Simulation summary

| crystal | system | theory | remark | activation energy of the defect's diffusivity at charge +1, 100 to 400 °C [eV] | Arrhenius pre-exponential of the diffusivity as log10(D_0 in cm²/s), q = +1, T = 100–400 °C |
|---|---|---|---|---|---|
| interstitial H in a-InGaZnO4 at a reduced density of 4.75 g/cm³ | structure 7, 168 atoms per cell | DD-PBE0 + transition-state theory with r²SCAN prefactors | a learned potential made the glass; the activation energy is too high, to judge by measurements | 1.64 | -0.9 |